First-principles data

## TiSnSi$_2$Se$_6$ [P$\bar{3}$1c, No. 163]
r2SCAN+rVV10 results
density: 4.66 g/cc

## Hf$_5$CuSn$_3$ [P6$_3$/mcm, No. 193]
r²SCAN results
density: 11.92 g/cc
signed distance to the hull of all other phases (positive above): -15 meV atom⁻¹
atomisation energy per atom: 5.50 eV atom⁻¹
total DOS at the Fermi energy: 0.75 per eV per atom

## YAlS$_3$ [Pnma, No. 62]
r2SCAN+rVV10 results
density: 3.70 g/cc
signed distance to the hull of all other phases (positive above): 31 meV atom⁻¹
atomisation energy per atom: 5.29 eV atom⁻¹

## Ba3Sn3Si2O13 [P-62m]
r²SCAN results
density: 5.83 g/cc
signed distance to the hull of all other phases (positive above): 57 meV atom⁻¹
atomisation energy per atom: 5.57 eV atom⁻¹

## Fe$_2$O$_2$(SO$_4$) [I4/mcm, No. 140]
r2SCAN+U results
density: 3.25 g/cc
signed distance to the hull of all other phases (positive above): 126 meV atom⁻¹

## TiIrBe$_2$ [Fm$\bar{3}$m, No. 225]
LDA results
density: 9.86 g/cc
signed distance to the hull of all other phases (positive above): 132 meV atom⁻¹
total DOS at the Fermi energy: 0.32 per eV per atom

## Mg$_2$Si$_5$O$_{12}$ [Ima2, No. 46]
r²SCAN results
density: 2.32 g/cc
signed distance to the hull of all other phases (positive above): 42 meV atom⁻¹
atomisation energy per atom: 6.21 eV atom⁻¹

## Cs$_4$FeRuO$_6$ [P2/c, No. 13]
r2SCAN+U results
density: 5.39 g/cc
signed distance to the hull of all other phases (positive above): 38 meV atom⁻¹